crystal, space group, system, method, remark, result
"bare NiSi(010), in the setting Pnma, whose b is the shortest axis", -, "C atom (in C8H13Pt; bonded to H, 2 C and Pt; one of 4 alike) of reacted Pt(MeCp)Me3 (split into C8H13Pt (on Si) and CH3 (on Si)), coverage 0.89 per nm²", r²SCAN on r²SCAN+rVV10 geometries, "the thin slab distorts; the surface is metastable, as it has a lower form; other products may be lower; the hole is probably overscreened in this small cell; a charge-transfer final state, so the main line may lie higher", Bader charge of C with the core hole (hole charge included) -1.22 e; adsorbate's uptake of Bader electrons in response to core ionisation (overstates the charge transfer) 0.59
Mo(110) (clean surface), -, "C atom (in C4H12N2Sn; bonded to 3 H and N; one of 4 alike) of reacted Sn(NMe2)4 (split into C4H12N2Sn (on Mo) and 2 × C2H6N (on Mo)), coverage 0.89 × 10¹⁴ cm⁻²", r²SCAN on r²SCAN+rVV10 geometries, "other products may be lower; the hole is probably overscreened in this small cell; a charge-transfer final state, so the main line may lie higher", Bader charge of C with the core hole (hole charge included) -0.75 e; adsorbate's uptake of Bader electrons in response to core ionisation (overstates the charge transfer) 0.78
α-quartz SiO2(0001) with a geminal silanol density of 9.7 nm⁻², -, "C atom (in C12H33HfN4; bonded to 3 H and N; 1.6 Å above the adsorbate-free surface's top heavy atom; one of 2 alike) of reacted Hf(NEtMe)4 (turned into C12H33HfN4 (with H from the slab, on O)), coverage 0.70 × 10¹⁴ cm⁻²", r²SCAN on r²SCAN+rVV10 geometries, other products may be lower, ground-state q_Bader(C) 0.36 e; Bader charge of C with the core hole (hole charge included) -0.77 e; adsorbate's uptake of Bader electrons in response to core ionisation (overstates the charge transfer) 0.07; difference between the highest and lowest initial-state C 1s shifts of like atoms 0.27 eV
hydroxyl-covered monoclinic HfO2(-111) with OH densities of 2.3 nm⁻² (terminal) and 2.3 nm⁻² (bridging), -, "C atom (bonded to 3 H and S) of intact adsorbed MeSO3H, coverage 0.76 × 10¹⁴ cm⁻²", r²SCAN on r²SCAN+rVV10 geometries, "at best metastable, as a reacted form is lower", ground-state q_Bader(C) -0.12 e; Bader charge of C with the core hole (hole charge included) -1.21 e; adsorbate's uptake of Bader electrons in response to core ionisation (overstates the charge transfer) 0.12
bare Ru(0001), -, "C atom (in CH3In; bonded to 3 H and In) of reacted InMe3 (split into CH3In (on Ru) and 2 × CH3 (on Ru)), coverage 0.99 per nm²", r²SCAN on r²SCAN+rVV10 geometries, "other products may be lower; the hole is probably overscreened in this small cell; a charge-transfer final state, so the main line may lie higher", Bader charge of C with the core hole (hole charge included) -1.20 e; adsorbate's uptake of Bader electrons in response to core ionisation (overstates the charge transfer) 0.89
W(110) (clean surface), -, "C atom (in C3H9Si; bonded to 3 H and Si) of reacted SiHMe3 (split into C3H9Si (on W) and H (on W)), coverage 0.88 × 10¹⁴ cm⁻²", r²SCAN on r²SCAN+rVV10 geometries, other products may be lower, ground-state q_Bader(C) -0.71 e; Bader charge of C with the core hole (hole charge included) -1.38 e; adsorbate's uptake of Bader electrons in response to core ionisation (overstates the charge transfer) 0.54
hydroxylated (0001) surface of hexagonal La2O3 with 10.0 OH groups per nm², -, "C atom (in C6H16HfN2; bonded to 3 H and N; one of 2 alike) of the adsorbed product of the step O-H* + O-Hf(NEtMe)3* → (O)2Hf(NEtMe)2* + HNEtMe (earlier: Hf(NEtMe)4 binds at O-H and loses NEtMe as HNEtMe), coverage 0.83 × 10¹⁴ cm⁻²", r²SCAN on r²SCAN+rVV10 geometries, "one of several forms of this termination; the surface is metastable, as it has a lower form; the product may have lower forms; a little less sure, as it converged slowly", Bader charge of C with the core hole (hole charge included) -0.75 e; adsorbate's uptake of Bader electrons in response to core ionisation (overstates the charge transfer) 0.13
"bare Si(100), with buckled dimers (p(2×2))", -, "C atom (bonded to 2 H, O and C) of intact adsorbed EtOH, coverage 0.85 per nm²", r²SCAN on r²SCAN+rVV10 geometries, "less sure, as electrons probably drifted into a level that the hole pulls down", Bader charge of C with the core hole (hole charge included) -0.64 e; adsorbate's uptake of Bader electrons in response to core ionisation (overstates the charge transfer) 0.26
"CoSi2(111) (bare, Si-Co-Si termination)", -, "C atom (bonded to 3 H and C; one of 2 alike) of intact adsorbed iPrOH, coverage 0.91 × 10¹⁴ cm⁻²", r²SCAN on r²SCAN+rVV10 geometries, the hole is probably overscreened in this small cell, Bader charge of C with the core hole (hole charge included) -1.09 e; adsorbate's uptake of Bader electrons in response to core ionisation (overstates the charge transfer) 0.27
4H-SiC, P63mc, "B on C's site next to interstitial C, 4H polytype, charge -1, on the C site with 4 Si at 1.89 Å", r2SCAN meta-GGA, -, Bader partial charge q on one carbon atom lying 0.7 Å from the defect center -2.73 e; q_Bader(Si) averaged over 2 atoms 2.0 Å from the defect center 2.74 e; Bader partial charge q on one silicon atom lying 2.1 Å from the defect center 2.61 e; Bader partial charge q on one silicon atom lying 2.4 Å from the defect center 2.62 e; Bader partial charge q on one silicon atom lying 2.5 Å from the defect center 2.71 e; Bader partial charge q on one carbon atom lying 2.9 Å from the defect center -2.72 e
(2×2)-O_fcc/Ir(111) at θ_O = 0.25, -, "C atom (in C2F3O2; bonded to 3 F and C) of reacted CF3COOH (split into C2F3O2 (on Ir) and H (on O)), coverage 0.98 × 10¹⁴ cm⁻²", r²SCAN on r²SCAN+rVV10 geometries, other products may be lower, ground-state q_Bader(C) 1.93 e; Bader charge of C with the core hole (hole charge included) 0.90 e; adsorbate's uptake of Bader electrons in response to core ionisation (overstates the charge transfer) 0.58
Rh(111) (clean surface), -, "C atom (bonded to H and 2 C, and to 3 Rh of the surface) of intact adsorbed MgCp2, coverage 1.01 × 10¹⁴ cm⁻²", r²SCAN on r²SCAN+rVV10 geometries, "partly dissociated, with a bond stretched by over 18%; at best metastable, as a reacted form is lower", ground-state q_Bader(C) -0.19 e; Bader charge of C with the core hole (hole charge included) -1.17 e; adsorbate's uptake of Bader electrons in response to core ionisation (overstates the charge transfer) 0.83